[DFT-PBE] In2AlP2As (P3m1), (11-20) surface, 10.4 Å film: CBM depth below vacuum = 4.1 eV
[DFT-PBEsol] Sc₆Ga₂CN₇ (Cm), distant pair (remark: doubtful: it includes the strain energy of another functional's geometry): pairwise interaction energy ΔE_int (positive = repulsive) = 0.285 eV